Relaxed structures from a DFT study of SiHCl2 adsorbed on Si-terminated NbSi2(10-12) precovered with 16.3 F per nm²

They can include metastable forms and reference structures, such as a clean host or a free molecule. Learned potentials proposed many of the starting structures, and made any amorphous part.

A slab (Cl2F25HNb27Si61), relaxed in rev-vdW-DF2 with the first 45 atoms held:
116
Lattice="14.3393 0 0 -4.658 10.7008 0 0 0 25" pbc="T T F"
Si 10.837 1.617 6
Si 6.56 2.243 6.037
Si -0.275 5.184 6
Si 9.787 5.81 6.037
Si 2.952 8.751 6
Si -1.325 9.377 6.037
Si 13.782 0.504 6.487
Si 2.67 4.071 6.487
Si 5.897 7.638 6.487
Nb 8.364 0.541 6.881
Si 4.105 1.081 6.863
Nb 11.592 4.108 6.881
Si 7.332 4.648 6.863
Nb 0.479 7.674 6.881
Si 10.559 8.215 6.863
Nb 0.284 2.986 7.313
Nb 3.511 6.553 7.313
Nb 6.738 10.12 7.313
Nb 1.702 0.082 7.744
Nb 4.929 3.648 7.744
Nb 8.156 7.215 7.744
Si 9.119 3.031 7.763
Si -1.993 6.598 7.763
Si 1.234 10.165 7.763
Si 12.238 1.901 8.138
Si 1.126 5.468 8.138
Si 4.353 9.035 8.138
Si 6.803 2.023 8.588
Si 2.526 2.649 8.626
Si 10.03 5.59 8.588
Si 5.753 6.216 8.626
Si -1.082 9.157 8.588
Si 8.981 9.783 8.626
Si 9.748 0.911 9.076
Si -1.364 4.478 9.076
Si 1.863 8.045 9.076
Nb 4.331 0.947 9.47
Si 0.071 1.487 9.451
Nb 7.558 4.514 9.47
Si 3.298 5.054 9.451
Nb 10.785 8.081 9.47
Si 6.525 8.621 9.451
Nb 10.589 3.393 9.901
Nb -0.523 6.96 9.901
Nb 2.704 10.526 9.901
Nb 11.983 0.497 10.275
Nb 0.884 4.072 10.333
Si 8.315 6.98 10.344
Si 5.104 3.399 10.355
Nb 4.091 7.617 10.394
Si -2.761 10.562 10.411
Si 11.432 5.878 10.687
Si 8.177 2.306 10.774
Si 0.328 9.427 10.827
Si 1.662 6.553 11.101
Si 9.254 9.585 11.119
Si 12.872 3.125 11.185
Si 5.999 6.026 11.201
Si 4.936 10.162 11.233
Si 2.786 2.403 11.254
Si 8.947 4.915 11.637
Si 5.759 1.33 11.692
Si -2.106 8.463 11.674
Nb 3.559 4.946 11.949
Nb 0.28 1.336 12.037
Nb 6.817 8.54 11.982
Si 10.316 1.831 12.078
Si -0.835 5.513 12.106
Si 2.458 9.21 12.09
Nb 6.69 3.825 12.449
Nb 9.879 7.376 12.366
Nb 3.514 0.231 12.559
Nb 11.14 4.503 12.837
Si 7.847 10.686 12.803
Si 1.197 4.306 12.944
Nb 8.009 0.816 12.957
Nb 0.164 7.864 12.958
Si 2.89 7.158 13.157
Si 12.341 2.222 13.455
F 7.815 7.298 13.534
F 4.566 3.842 13.607
F 0.717 2.818 13.667
F 5.7 8.646 13.92
F 9.922 8.885 14.138
Si -3.924 10.525 14.105
Si 4.012 2.24 14.22
Si 7.125 5.764 14.155
Si 4.892 10.006 14.534
F -2.35 10.149 14.509
Si 8.109 3.237 14.616
F 9.679 3.843 14.574
Si 11.352 6.664 14.603
F -1.519 7.483 14.56
F 3.454 7.753 14.566
F 6.607 0.176 14.709
Si 1.149 5.842 14.691
Si 0.372 10.347 14.665
F 11.9 5.087 14.884
F 5.803 6.25 14.905
F 10.884 0.125 15.002
F 8.63 1.686 14.973
F 12.608 2.401 15.032
F 0.728 8.738 14.98
F 5.282 2.304 15.23
F 2.826 2.766 15.159
F 8.249 5.887 15.325
F 0.188 0.27 15.539
F 2.424 5.629 15.649
F -0.033 5.653 15.769
F 4.344 9.602 15.977
F 7.589 3.549 16.095
F -0.182 10.677 16.131
Si 10.555 7.258 16.79
H 9.242 7.943 16.809
Cl -2.368 8.524 17.567
Cl 10.464 5.514 17.86

A slab (Cl2F25HNb27Si61), relaxed in rev-vdW-DF2 with the first 45 atoms held:
116
Lattice="14.3393 0 0 -4.658 10.7008 0 0 0 25" pbc="T T F"
Si 10.837 1.617 6
Si 6.56 2.243 6.037
Si -0.275 5.184 6
Si 9.787 5.81 6.037
Si 2.952 8.751 6
Si -1.325 9.377 6.037
Si 13.782 0.504 6.487
Si 2.67 4.071 6.487
Si 5.897 7.638 6.487
Nb 8.364 0.541 6.881
Si 4.105 1.081 6.863
Nb 11.592 4.108 6.881
Si 7.332 4.648 6.863
Nb 0.479 7.674 6.881
Si 10.559 8.215 6.863
Nb 0.284 2.986 7.313
Nb 3.511 6.553 7.313
Nb 6.738 10.12 7.313
Nb 1.702 0.082 7.744
Nb 4.929 3.648 7.744
Nb 8.156 7.215 7.744
Si 9.119 3.031 7.763
Si -1.993 6.598 7.763
Si 1.234 10.165 7.763
Si 12.238 1.901 8.138
Si 1.126 5.468 8.138
Si 4.353 9.035 8.138
Si 6.803 2.023 8.588
Si 2.526 2.649 8.626
Si 10.03 5.59 8.588
Si 5.753 6.216 8.626
Si -1.082 9.157 8.588
Si 8.981 9.783 8.626
Si 9.748 0.911 9.076
Si -1.364 4.478 9.076
Si 1.863 8.045 9.076
Nb 4.331 0.947 9.47
Si 0.071 1.487 9.451
Nb 7.558 4.514 9.47
Si 3.298 5.054 9.451
Nb 10.785 8.081 9.47
Si 6.525 8.621 9.451
Nb 10.589 3.393 9.901
Nb -0.523 6.96 9.901
Nb 2.704 10.526 9.901
Nb 11.981 0.505 10.276
Si 5.117 3.401 10.348
Nb 0.892 4.072 10.338
Si 8.323 6.985 10.346
Nb 4.103 7.605 10.358
Si -2.786 10.571 10.415
Si 11.403 5.877 10.707
Si 0.224 9.436 10.727
Si 8.195 2.303 10.756
Si 1.693 6.529 11.064
Si 12.864 3.103 11.19
Si 5.997 6.013 11.21
Si 9.22 9.61 11.173
Si 4.964 10.154 11.221
Si 2.764 2.405 11.263
Si 8.956 4.923 11.644
Si 5.736 1.344 11.7
Si -2.148 8.467 11.674
Nb 3.592 4.921 11.935
Nb 0.263 1.353 12.041
Nb 6.822 8.506 11.982
Si 10.349 1.821 12.055
Si -0.849 5.519 12.091
Si 2.202 9.311 12.095
Nb 6.698 3.807 12.442
Nb 9.867 7.394 12.392
Nb 3.496 0.236 12.559
Si 12.305 0.056 12.839
Nb 11.136 4.426 12.833
Nb 7.975 0.807 12.902
Nb 0.087 7.95 12.9
Si 1.164 4.474 13.002
Si 2.839 7.178 13.061
Si 12.356 2.231 13.575
F 4.539 3.813 13.617
F 7.802 7.241 13.553
F 0.642 2.984 13.669
F 5.615 8.511 13.857
Si 4.086 9.209 13.901
F 9.84 8.934 14.105
Si -3.97 10.547 14.121
Si 3.964 2.232 14.231
Si 7.12 5.711 14.199
Si -2.91 6.714 14.504
F -2.392 10.136 14.49
Si 8.196 3.12 14.564
F 9.727 3.828 14.58
F -1.413 7.49 14.558
F 6.571 0.285 14.738
Si 0.36 10.37 14.663
F 8.845 1.565 14.818
Si 1.754 5.893 14.773
F 11.968 5.178 14.89
F 5.765 6.196 14.902
F 0.8 8.762 14.91
F 2.724 2.735 15.117
F 12.605 2.361 15.164
F 5.168 2.314 15.312
F 8.197 5.801 15.397
F 3.775 8.982 15.466
F 0.179 0.278 15.575
F 3.016 5.47 15.665
F 0.645 6.207 15.889
F 10.849 7.186 15.913
F 7.68 8.791 15.909
F 7.675 3.307 16.061
F -0.213 10.604 16.138
Cl 10.749 0.263 17.072
Si 7.184 9.264 17.355
Cl 6.018 7.786 18.122
H 8.354 9.525 18.208

A slab (F25Nb27Si60), relaxed in rev-vdW-DF2 with the first 45 atoms held:
112
Lattice="14.3393 0 0 -4.658 10.7008 0 0 0 25" pbc="T T F"
Si 10.837 1.617 6
Si 6.56 2.243 6.037
Si -0.275 5.184 6
Si 9.787 5.81 6.037
Si 2.952 8.751 6
Si -1.325 9.377 6.037
Si 13.782 0.504 6.487
Si 2.67 4.071 6.487
Si 5.897 7.638 6.487
Nb 8.364 0.541 6.881
Si 4.105 1.081 6.863
Nb 11.592 4.108 6.881
Si 7.332 4.648 6.863
Nb 0.479 7.674 6.881
Si 10.559 8.215 6.863
Nb 0.284 2.986 7.313
Nb 3.511 6.553 7.313
Nb 6.738 10.12 7.313
Nb 1.702 0.082 7.744
Nb 4.929 3.648 7.744
Nb 8.156 7.215 7.744
Si 9.119 3.031 7.763
Si -1.993 6.598 7.763
Si 1.234 10.165 7.763
Si 12.238 1.901 8.138
Si 1.126 5.468 8.138
Si 4.353 9.035 8.138
Si 6.803 2.023 8.588
Si 2.526 2.649 8.626
Si 10.03 5.59 8.588
Si 5.753 6.216 8.626
Si -1.082 9.157 8.588
Si 8.981 9.783 8.626
Si 9.748 0.911 9.076
Si -1.364 4.478 9.076
Si 1.863 8.045 9.076
Nb 4.331 0.947 9.47
Si 0.071 1.487 9.451
Nb 7.558 4.514 9.47
Si 3.298 5.054 9.451
Nb 10.785 8.081 9.47
Si 6.525 8.621 9.451
Nb 10.589 3.393 9.901
Nb -0.523 6.96 9.901
Nb 2.704 10.526 9.901
Nb 11.98 0.508 10.263
Nb 0.89 4.073 10.335
Si 8.307 7.003 10.332
Si 5.111 3.404 10.354
Nb 4.093 7.617 10.391
Si -2.766 10.584 10.409
Si 11.434 5.85 10.687
Si 8.196 2.308 10.77
Si 0.353 9.443 10.823
Si 1.659 6.552 11.104
Si 9.232 9.603 11.127
Si 2.783 2.401 11.249
Si 12.869 3.073 11.169
Si 6 6.032 11.204
Si 4.934 10.162 11.228
Si 8.955 4.962 11.626
Si 5.77 1.341 11.688
Si -2.065 8.486 11.651
Nb 3.548 4.931 11.944
Nb 0.28 1.334 12.042
Nb 6.814 8.551 11.983
Si 10.354 1.822 12.089
Si 2.493 9.213 12.088
Si -0.831 5.492 12.153
Nb 9.885 7.413 12.333
Nb 6.709 3.834 12.442
Nb 3.525 0.243 12.56
Si 12.443 0.045 12.787
Nb 11.1 4.399 12.833
Nb 8.023 0.831 12.952
Si 1.216 4.301 12.971
Nb 0.17 7.92 12.973
Si 2.914 7.149 13.133
Si 12.408 2.279 13.546
F 7.825 7.313 13.521
F 4.59 3.851 13.601
F 0.747 2.8 13.675
Si -2.39 6.671 13.714
F 5.698 8.651 13.924
F 9.955 8.842 14.134
Si -3.963 10.487 14.116
Si 4.023 2.265 14.232
Si 7.176 5.78 14.167
Si 4.895 10.014 14.534
F -2.358 10.233 14.495
Si 8.126 3.248 14.614
F 9.704 3.84 14.567
F 3.475 7.689 14.556
F 6.62 0.254 14.702
Si 1.042 5.867 14.677
F -1.506 7.71 14.67
Si 0.403 10.374 14.657
F 11.706 5.478 14.877
F 5.85 6.248 14.92
F 10.879 0.12 15.037
F 8.65 1.699 14.969
F 0.855 8.786 14.955
F 12.715 2.38 15.121
F 2.832 2.809 15.153
F 5.274 2.33 15.261
F 8.322 5.902 15.3
F 0.14 0.211 15.549
F -0.182 5.578 15.682
F 2.277 5.719 15.695
F 4.298 9.597 15.952
F 7.602 3.567 16.089
F -0.176 10.662 16.119
